First-principles data

* amorphous InGaZnO4 with a low mass density of 5.24 g cm⁻³, O atom (bonded to 1 In, 1 Ga and 1 Zn; 3.26 Å from the defect) at an O vacancy (charge +2; the missing O was bonded to 1 In, 1 Ga and 1 Zn; nearest metals Ga at 2.1 Å, In at 2.4 Å, Zn at 2.4 Å, Zn at 2.8 Å and In at 3.2 Å): DFT-r2SCAN (remark: such values missed their lab check; a learned potential made the glass) ¹⁷O quadrupole coupling C_Q (eQV_zz/h) 2.96 MHz, quadrupole asymmetry parameter η 0.89